Simulation summary

| Formula | Space group | Method | Result |
|---|---|---|---|
| Ca₂RhGe₂ | No. 127 | r2SCAN | electrons per atom (filled shells, Rh 4d) 8.5; band centre from the Fermi level (filled shells, Rh 4d) -1.92 eV; electrons per atom (filled shells, Ge 4s) 1.5; band centre from the Fermi level (filled shells, Ge 4s) -8.30 eV; electrons per atom (filled shells, Ge 4p) 3.4; band centre from the Fermi level (filled shells, Ge 4p) -2.19 eV |
| Sc₂Zn₁₆Al | No. 160 | r2SCAN | electrons per atom (filled shells, Sc 3d) 2.4; band centre from the Fermi level (filled shells, Sc 3d) -1.70 eV; electrons per atom (filled shells, Zn 3d) 10; band centre from the Fermi level (filled shells, Zn 3d) -8.01 eV; electrons per atom (filled shells, Al 3p) 3.6; band centre from the Fermi level (filled shells, Al 3p) -3.92 eV |
| Fe₁₅Pd | No. 221 | r2SCAN | electrons per atom (filled shells, Fe 3d) 6.8; band centre from the Fermi level (filled shells, Fe 3d) -2.39 eV; electrons per atom (filled shells, Pd 4d) 9.2; band centre from the Fermi level (filled shells, Pd 4d) -4.14 eV |
| Sc₃Pd₂Ag₄ | No. 15 | r2SCAN | electrons per atom (filled shells, Sc 3d) 1.8; band centre from the Fermi level (filled shells, Sc 3d) -2.31 eV; electrons per atom (filled shells, Pd 4d) 9.4; band centre from the Fermi level (filled shells, Pd 4d) -3.35 eV; electrons per atom (filled shells, Ag 4d) 9.8; band centre from the Fermi level (filled shells, Ag 4d) -5.49 eV |
| C₁₇H₁₄N₂O | No. 2 | r2SCAN+rVV10 | electrons per atom (filled shells, N 2p) 3.4; band centre from the valence band top (filled shells, N 2p) -4.58 eV |
| Rb₂Y₂USe₆ | No. 12 | r2SCAN+rVV10 | electrons per atom (filled shells, Se 4p) 4.7; band centre from the valence band top (filled shells, Se 4p) -2.32 eV |
| C18H16FeNO3Re | P-1 | r2SCAN+rVV10 | electrons per atom (filled shells, N 2p) 3.6; band centre from the valence band top (filled shells, N 2p) -5.21 eV; electrons per atom (filled shells, H 1s) 0.7; band centre from the valence band top (filled shells, H 1s) -6.55 eV; electrons per atom (filled shells, Re 5d) 4.0; band centre from the valence band top (filled shells, Re 5d) -5.97 eV |
| K₂YHfS₄ | No. 10 | r2SCAN | electrons per atom (filled shells, K 3p) 6.0; band centre from the Fermi level (filled shells, K 3p) -15.71 eV; electrons per atom (filled shells, Y 4d) 1.9; electrons per atom (filled shells, Hf 5d) 2.7; electrons per atom (filled shells, S 3p) 4.9; band centre from the Fermi level (filled shells, S 3p) -4.53 eV |
| La₂YAu₂ | No. 127 | r2SCAN | electrons per atom (filled shells, La 5d) 2.4; band centre from the Fermi level (filled shells, La 5d) -1.95 eV; electrons per atom (filled shells, La 4f) 0.2; band centre from the Fermi level (filled shells, La 4f) -1.87 eV; electrons per atom (filled shells, Y 4d) 1.8; band centre from the Fermi level (filled shells, Y 4d) -1.25 eV |
| Ba7As4O | C2/m | r2SCAN+rVV10 | electrons per atom (filled shells, O 2p) 5.3; band centre from the valence band top (filled shells, O 2p) -2.17 eV |
| In₃AlAs₄ | No. 215 | r2SCAN+rVV10 | electrons per atom (filled shells, In 5s) 1.0; band centre from the valence band top (filled shells, In 5s) -5.77 eV; electrons per atom (filled shells, In 5p) 1.7; electrons per atom (filled shells, Al 3p) 1.7; electrons per atom (filled shells, As 4s) 1.5; band centre from the valence band top (filled shells, As 4s) -10.62 eV |
| Cs₂Pt₃Po₄ | No. 69 | r2SCAN+rVV10 | electrons per atom (filled shells, Cs 5p) 6.0; band centre from the valence band top (filled shells, Cs 5p) -9.53 eV; electrons per atom (filled shells, Pt 5d) 9.1; band centre from the valence band top (filled shells, Pt 5d) -2.67 eV; electrons per atom (filled shells, Po 6p) 4.3; band centre from the valence band top (filled shells, Po 6p) -3.07 eV |
| C₁₃H₉ClO₂ | No. 2 | r2SCAN+rVV10 | electrons per atom (filled shells, Cl 3p) 5.1; band centre from the valence band top (filled shells, Cl 3p) -2.79 eV |
| IrCuB | No. 43 | r2SCAN | electrons per atom (filled shells, Ir 5d) 7.9; band centre from the Fermi level (filled shells, Ir 5d) -4.12 eV; electrons per atom (filled shells, Cu 3d) 9.7; band centre from the Fermi level (filled shells, Cu 3d) -3.02 eV; electrons per atom (filled shells, B 2p) 2.6; band centre from the Fermi level (filled shells, B 2p) -5.27 eV |
| Ta₅Mo₄Cr | No. 123 | r2SCAN | electrons per atom (filled shells, Ta 5d) 3.9; band centre from the Fermi level (filled shells, Ta 5d) -2.09 eV; electrons per atom (filled shells, Mo 4d) 5.3; band centre from the Fermi level (filled shells, Mo 4d) -2.02 eV; electrons per atom (filled shells, Cr 3d) 5.2; band centre from the Fermi level (filled shells, Cr 3d) -1.49 eV |
| La₁₂Co₆Al | No. 204 | r2SCAN | electrons per atom (filled shells, Al 3p) 2.2; band centre from the Fermi level (filled shells, Al 3p) -1.11 eV |
| Sr₂Mg₁₅Zn₂ | No. 166 | r2SCAN | electrons per atom (filled shells, Zn 3d) 10; band centre from the Fermi level (filled shells, Zn 3d) -7.11 eV |
| Rb₃Bi₃UTe₈ | No. 166 | r2SCAN+rVV10 | electrons per atom (filled shells, Rb 4p) 6.0; band centre from the valence band top (filled shells, Rb 4p) -11.37 eV; electrons per atom (filled shells, Bi 6s) 2.0; band centre from the valence band top (filled shells, Bi 6s) -10.51 eV; electrons per atom (filled shells, Bi 6p) 2.5; electrons per atom (filled shells, U 6d) 2.4 |
| La₅AgBi₃ | No. 193 | r2SCAN+rVV10 | electrons per atom (filled shells, La 5d) 2.2; band centre from the Fermi level (filled shells, La 5d) -1.75 eV; electrons per atom (filled shells, La 4f) 0.1; band centre from the Fermi level (filled shells, La 4f) -1.60 eV; electrons per atom (filled shells, Ag 4d) 9.7; band centre from the Fermi level (filled shells, Ag 4d) -5.37 eV |
| La2MnScS6 | P21/c | r2SCAN | electrons per atom (filled shells, La 5d) 1.7; electrons per atom (filled shells, La 4f) 0.2; band centre from the valence band top (filled shells, La 4f) -1.76 eV; electrons per atom (filled shells, Mn 3d) 5.3; band centre from the valence band top (filled shells, Mn 3d) -3.31 eV; electrons per atom (filled shells, Sc 3d) 1.6 |
| MgNi₄Ag | No. 216 | r2SCAN | electrons per atom (filled shells, Ni 3d) 8.9; band centre from the Fermi level (filled shells, Ni 3d) -1.79 eV; electrons per atom (filled shells, Ag 4d) 9.8; band centre from the Fermi level (filled shells, Ag 4d) -5.01 eV |
| TlGaBr4 | P21/c | r2SCAN+rVV10 | electrons per atom (filled shells, Tl 6s) 2.0; band centre from the valence band top (filled shells, Tl 6s) -3.06 eV; electrons per atom (filled shells, Tl 6p) 0.7; electrons per atom (filled shells, Ga 4s) 0.9; band centre from the valence band top (filled shells, Ga 4s) -7.04 eV; electrons per atom (filled shells, Ga 4p) 1.6 |
| LiFe₃O₄ | No. 2 | r2SCAN+U | electrons per atom (filled shells, Fe 3d) 6.0; band centre from the valence band top (filled shells, Fe 3d) -4.84 eV; electrons per atom (filled shells, O 2p) 5.3; band centre from the valence band top (filled shells, O 2p) -4.35 eV |
| Sr3CaI2Br6 | C2/m | r2SCAN+rVV10 | electrons per atom (filled shells, I 5p) 5.7; band centre from the valence band top (filled shells, I 5p) -0.75 eV; electrons per atom (filled shells, Br 4p) 5.8; band centre from the valence band top (filled shells, Br 4p) -1.43 eV |